{"formula": "h-boron nitride", "sg": "P6_3/mmc, No. 194", "case": "H in an interstitial position, at the measured lattice, charge 0, spin 1/2, about C3v symmetry, nucleus: B with 3 N at 1.44 to 1.45 Å, 2.43 Å from the atom with the most spin, mean of 3 alike", "xc": "PBEsol on HSE06 geometries", "remark": "this charge is never the stable one", "¹¹B isotropic HFCC [MHz]": -0.94, "¹¹B anisotropic hyperfine constant b (A∥ = a + 2b) [MHz]": 1.09, "e²qQ/h for ¹¹B [MHz]": 3.45, "spin density integrated over the atom's Voronoi cell [electrons]": 0.005}
{"formula": "β-silicon nitride", "sg": "P6_3/m, No. 176", "case": "P at the Si position paired with B at the Si position, charge -1, spin 1/2, about C1 symmetry, nucleus: B with 4 N at 1.59 to 1.61 Å, part of the defect, 3.04 Å from the atom with the most spin", "xc": "r2SCAN on HSE06 geometries", "remark": "this charge is never the stable one; in a test radical the isotropic part was over 25% off the all-electron value", "¹¹B isotropic HFCC [MHz]": 74.9, "¹¹B anisotropic hyperfine constant b (A∥ = a + 2b) [MHz]": 6.25}